At the r²SCAN-D4/SMD//B3LYP-D4 with 12 explicit outer waters level, [Mo(H2O)6]³⁺ + H3SiO4⁻ ⇌ [Mo(H3SiO4)(H2O)5]²⁺ + H2O in water (ligand, in any protonation state: silicate) (remark: the same calculation in ωB97M-V/SMD missed its lab check; the method's mean absolute error on like measurements is 2.9 log units) shows a log10 K_assoc at T = 25 °C of 4.7. At the r²SCAN-D4/SMD//B3LYP-D4 with 12 explicit outer waters level, the aqueous equilibrium [Au(NO3)(H2O)] + NO3⁻ ⇌ [Au(NO3)2]⁻ + H2O (ligand, in any protonation state: nitrate) (remark: the same calculation in ωB97M-V/SMD missed its lab check; the method's mean absolute error on like measurements is 2.9 log units) shows a log10 K_assoc at T = 25 °C of -3.3. According to r²SCAN-D4/SMD//B3LYP-D4 with 12 explicit outer waters, the complex formation equilibrium [Ga(C2H8N2)2(H2O)2]³⁺ + C2H8N2 ⇄ [Ga(C2H8N2)3]³⁺ + 2 H2O in aqueous medium (ligand, in any protonation state: ethylenediamine) (remark: the same calculation in ωB97M-V/SMD missed its lab check; the method's mean absolute error on like measurements is 2.9 log units; a structure keeps a stray imaginary mode) has a log10 K_assoc at T = 25 °C of 6.4. At the PBE0-D3(BJ)/SMD//B3LYP-D4 with no outer waters level, the aqueous equilibrium [Ce(H2O)8]³⁺ + C6H6NO6³⁻ ⇌ [Ce(C6H6NO6)(H2O)5] + 3 H2O (ligand, in any protonation state: nitrilotriacetate) (remark: the same calculation in ωB97M-V/SMD missed its lab check; the method's mean absolute error on like measurements is 10.0 log units) shows a log10 K_assoc at T = 25 °C of 29.1.